Calculated properties

W in Im-3m, randomly placed Ta atoms on W sites, 6.0 per 100 lattice sites by DFT-PBEsol → closest Ta···Ta contact 2.75 Å, minimum Ta–W nearest-neighbor distance 2.71 Å, closest W···W contact 2.69 Å
nickel monoaluminide in Pm-3m, Ta randomly substituted for Al, 11.8 per 100 lattice sites, i.e. 24% of the Al sublattice, ferromagnetic initialization by DFT-PBEsol → closest Ta···Ta contact 2.62 Å, minimum Ta–Al nearest-neighbor distance 2.79 Å, minimum Ta–Ni nearest-neighbor distance 2.41 Å, closest Al···Al contact 2.72 Å, minimum Al–Ni nearest-neighbor distance 2.28 Å, closest Ni···Ni contact 2.49 Å